Computed values

1. amorphous Ga-Zn oxide (Ga:Zn = 5:1), O atom (bonded to 3 Ga and 1 Zn; 3.99 Å from the defect) at an O vacancy holding one H (charge +1; as H on metal; the missing O was bonded to 3 Ga; nearest metals Ga at 1.7 Å, Ga at 2.7 Å, Ga at 2.8 Å, Ga at 3.1 Å and Ga at 3.4 Å): HSE06 on r2SCAN geometries (remark: such values missed their lab check; a learned potential made the glass) ¹⁷O C_Q -2.74 MHz
2. Br at the Σ5 (210)/[001] symmetric tilt GB in body-centred cubic Mo, 1 solute atom per 0.89 nm²: r²SCAN (remark: not checked against measurements) free-surface segregation energy, ΔE_seg^FS, relative to substitutional solute in bulk Mo, with the solute where cleavage leaves it (negative = segregation favored) -6.31 eV
3. the gas-phase abstraction Ir(EtCp)(CO)2 + CH3 → Ir(cyclo[C(CH2CH2)CHCHCHCH])(CO)2 + CH4: ωB97M-V//ωB97X-D3(BJ) (remark: this method missed its lab check on transition metals' reaction enthalpies) reaction enthalpy ΔHr (298 K) -15.1 kJ mol⁻¹, molar Gibbs energy change on reaction at 100 °C and a pressure of 1 bar -14.8 kJ mol⁻¹, molar Gibbs energy change on reaction at 200 °C and a pressure of 1 bar -14.8 kJ mol⁻¹, molar Gibbs energy change on reaction at 300 °C and a pressure of 1 bar -14.8 kJ mol⁻¹, molar Gibbs energy change on reaction at 400 °C and a pressure of 1 bar -14.8 kJ mol⁻¹
4. fully H-covered Si(111) (one terminal H per top Si), S atom (in ClOS; bonded to O and Cl) of reacted SOCl2 (split into ClOS (on Si) and Cl (on Si)), areal coverage of 0.87 per square nanometer: r2SCAN ΔSCF on r2SCAN+rVV10 geometries (remark: its lab check passed, but had no case like this; other products may be lower; less sure, as electrons probably drifted into a level that the hole pulls down) binding energy Eb of the sulfur 2p3/2 level with respect to the vacuum level of the surface without adsorbates (calibrated to one measured line) 169.37 eV
5. an O vacancy in amorphous In-Zn oxide (In:Zn = 1:3), 153-atom sample no. 5: HISS + transition-state theory with r2SCAN prefactors (remark: a learned potential made the glass; not checked against measurements) log₁₀(D / cm² s⁻¹) at 100 °C for EF = E_CBM, including trapping at q = 0 -23.3, log₁₀(D / cm² s⁻¹) at 200 °C for EF = E_CBM, including trapping at q = 0 -18.4, log₁₀(D / cm² s⁻¹) at 300 °C for EF = E_CBM, including trapping at q = 0 -15.1, log₁₀(D / cm² s⁻¹) at 400 °C for EF = E_CBM, including trapping at q = 0 -12.7
6. CH2CC/NiAl(100) (Al-terminated): rev-vdW-DF2 (remark: this method missed its lab check) formation energy relative to CH4(g) and H2(g) 3.12 eV
7. gas-phase reaction SiH2(N(CH3)2)(OH) + H2O → SiH(N(CH3)2)(OH)2 + H2: ωB97X-D3(BJ) molar activation entropy from infinitely separated reactants along the singlet reaction path at 1 bar and 298 K -166.6 J/(mol K), zero-point energy correction to the activation enthalpy from separated reactants (singlet pathway) 2.0 kJ mol⁻¹
8. α-Al2O3 in R-3c, Cl on O's site next to N on O's site, in its lowest form at each charge: HSE (remark: the supercell may bias an open shell's anisotropy; not checked against measurements) Fermi level above EV at which the stable charge state changes between +2 and +1, for a hydrostatic volume change of -1.5% 1.112 eV, Fermi level above EV at which the stable charge state changes between +2 and +1, for a hydrostatic volume change of +1.5% 1.152 eV, defect level E(+2/+1) − Ev, (001) biaxial strain of -2% 0.958 eV, defect level E(+2/+1) − Ev, (001) biaxial strain of +2% 1.098 eV, Fermi level above EV at which the stable charge state changes between +2 and +1, for the lowest-energy defect orientation at -1% strain under uniaxial stress along [100] 1.117 eV, Fermi level above EV at which the stable charge state changes between +2 and +1, for the lowest-energy defect orientation at +1% strain under uniaxial stress along [100] 1.143 eV